First-principles data

Task: estimate the PBEsol result for intermetallic V₄Mo₅ (C2/m, No. 12).
Answer: V/N 14.2 Å3/atom

Q: What does PBEsol give for a (110)-oriented film of intermetallic Hf₂RhZn (≈9 Å thick, Rh → Au substitution at the outermost Rh sites)?
A: The work function φ is 4.50 eV.

Q: What does HSE06 give for the (010) surface of Sc6Au5Ag (Cmmm) (7.2 Å film)?
A: The density of states N(E) averaged over approximately E_F ± 0.2 eV is 0.728 states/eV per atom.

Task: estimate the PBEsol result for the neutral lithium interstitial in Zn₃CdS₃Se (Amm2, No. 38) (32-atom simulation cell, with respect to the elemental phases).
Answer: formation energy E_f 0.32 eV

Task: estimate the HSE12s+SOC result for the (100) surface of SrCa4Au2 (P21/m) (7.6 Å film).
Answer: calculated band-gap energy 0.00 eV

Q: What does r2SCAN+SOC give for Ge substituting for C in Si5C (P-4m2) (1 in 8)?
A: The density of states N(E) averaged over approximately E_F ± 0.4 eV is 0.034 states/eV per atom.

Q: What does r2SCAN+D3(BJ) give for Nb substituting for Sn (site 2 of 3) in HfSn3S8 (Pm) (1 in 6)?
A: The ΔE_sub is -1.91 eV.

Task: estimate the SCAN result for Ca₂H₃F (Pmc2₁, No. 26) (remark: doubtful: it includes the strain energy of another functional's geometry).
Answer: energy of mixing ΔE_mix (reference states: CaF₂ and CaH₂, both in space group Pnma) 13.99 meV per atom

Q: What does HSE06 give for a (001)-oriented surface of potassium dichloroiodate (C2/c, No. 15) (t_film = 13.0 Å)?
A: The ionization potential is 7.02 eV.

Task: estimate the HSE06 result for InAl3AsP3 (Pmm2).
Answer: calculated band-gap energy 2.18 eV

Task: estimate the SevenNet-0 (machine-learned potential) result for intermetallic La₄Zn₈In₃Ga (Fmm2, No. 42).
Answer: formation energy from the elements -0.42 eV atom⁻¹

Task: estimate the r2SCAN+SOC result for a neutral N vacancy (site 1 of 4) in Zr3Nb2CN4 (Cm) (30-atom cell).
Answer: density of states N(E) averaged over approximately E_F ± 0.4 eV 0.355 states/eV per atom

Task: estimate the r2SCAN result for a (010)-oriented surface of Cr₂Ag₂SiS₆ (C2/m, No. 12) (t_film = 5.1 Å) (remark: not the ground state).
Answer: surface formation energy 0.81 J/m2

Task: estimate the r2SCAN+rVV10 result for a (112̄0)-oriented surface of zirconium niobium aluminum carbide ZrNbAlC (P6̄m2, No. 187) (t_film = 6.3 Å).
Answer: work function φ 3.19 eV

Task: estimate the PET-OMat-S (machine-learned potential) result for a (010)-oriented surface of intermetallic PtAu₅ (Cmmm, No. 65) (t_film = 6.0 Å).
Answer: surface formation energy 0.94 J/m2

Task: estimate the optB88-vdW result for substitutional lead on the antimony site (site 1 of 3) in gold antimonide Au₅Sb₃ (Pmm2, No. 25) (on 1 of 12 sublattice sites) (remark: doubtful).
Answer: density of states N(E) averaged over approximately E_F ± 0.4 eV 0.362 states/eV per atom

Task: estimate the optPBE-vdW result for substitutional rhodium on the cadmium site in chalcopyrite cadmium germanium phosphide (on 1 of 8 sublattice sites).
Answer: calculated E_LUMO − E_HOMO 0.000 eV

Q: What does MS1 give for a neutral zirconium vacancy (site 2 of 2) in magnesium zirconium titanium oxide MgZrTiO₅ (Cm, No. 8) (supercell of 48 atoms)?
A: The total spin moment per cell is 4 μB and the maximum atom-resolved spin moment is 0.620 μB.

Q: What does PBEsol give for substitutional ruthenium on the iridium site in intermetallic MgIrCuAl (F4̄3m, No. 216) (on 1 of 8 sublattice sites)?
A: The ΔE_sub is 0.68 eV.

Q: What does LDA give for a (100)-oriented surface of PtCaGeSi₂ (I4mm, No. 107) (t_film = 12.8 Å) (remark: doubtful: it includes the strain energy of another functional's geometry)?
A: The surface formation energy is 1.07 J/m2.

Q: What does PBEsol give for a (001)-oriented film of intermetallic RhPtPd₄ (about 13 Å thick, orientation given in the ordered crystal's axes, with silver in place of the outermost palladium)?
A: The work function φ is 4.77 eV.

Q: What does LDA give for substitutional platinum on the scandium site in zircon scandium vanadate (on 1 of 6 sublattice sites)?
A: The total spin moment per cell is 1 μB and the maximum atom-resolved spin moment is 0.558 μB.

Task: estimate the r2SCAN result for a (100)-oriented surface of intermetallic Ta₅Pt (C2/m, No. 12) (t_film = 9.6 Å).
Answer: average nearest-neighbor distance 2.762 Å, slab thickness d between the centres of the outermost atoms 7.924 Å and shortest nearest-neighbor distance 2.723 Å

Task: estimate the r2SCAN result for a neutral Hf-on-Sc antisite in CaScHf2N4 (Imma) (32-atom cell, from the pure elements).
Answer: formation energy E_f 0.69 eV